Simulation summary

crystal; space group; case; functional; remark; result
ordered In0.6Ga0.4P0.4As0.6; Cm, no. 8; neutral phosphorus-on-arsenic antisite (next to 3 Ga and 1 In), periodic cell with 30 atoms; HSE06; -; "average displacement of first-nearest-neighbor atoms away from the defect site -0.064 Å; greatest distance moved by any host atom 0.067 Å"
Y3ZrAs4; Cmmm, no. 65; -; r2SCAN+SOC; -; N(E) within ~0.4 eV of EF 0.250 states/eV per atom
TiRuGe; Pnma, no. 62; germanium-site silicon, 1 in every 8 substituted; PBEsol; -; energy of substitution -0.72 eV
2H-MoSe2; -; molybdenum-site calcium, with 12.5% calcium; PBEsol+SOC; doubtful: the moment doesn't fit the electron count, so bands are partly filled on this k-mesh; "net magnetic moment of the simulation cell (spin only) 1.671 Bohr magnetons; largest local spin magnetic moment μ_spin 0.334 Bohr magnetons; maximum absolute site-resolved orbital moment m_orb 0.010 Bohr magnetons"
TiSi3O8; P3, no. 143; neutral oxygen vacancy defect (site 4 of 4), 36-atom simulation cell, with respect to the elemental phases; SOGGA; doubtful: it includes the strain energy of another functional's geometry; ΔEf 5.26 eV
CaV2O6; C2/m, no. 12; calcium-site tantalum, with 25% tantalum; DD-r2SCANH; -; "net magnetic moment of the simulation cell (spin only) 3 Bohr magnetons; largest local spin magnetic moment μ_spin 0.765 Bohr magnetons"
Ca2Ir3AuGe4; P-4m2, no. 115; neutral gold vacancy defect, periodic cell with 40 atoms; HSE06; -; N(E) within ~0.4 eV of EF 0.410 states/eV per atom
In3Al2NP4; Cm, no. 8; neutral indium vacancy defect (next to 4 P), periodic cell with 30 atoms; r2SCANh; -; "net magnetic moment of the simulation cell (spin only) 1 Bohr magnetons; largest local spin magnetic moment μ_spin 0.258 Bohr magnetons"
MgZnTe2; Pna21; (010) surface, 17.7 Å film; HISS; -; ionization potential 6.32 eV
Nb2VW9; Immm, no. 71; -; r2SCAN+SOC; -; theoretical energy gap 0.00 eV
TiCuAl; P-6m2; (11-20) surface, 6.3 Å film; vdW-DF-C09; -; work function 4.16 eV
Ba2Sc2Sb2P; I4/mmm, no. 139; (100) surface, film thickness 12.3 Å; r²SCAN; -; N(E) within ~0.2 eV of EF 0.594 states/eV per atom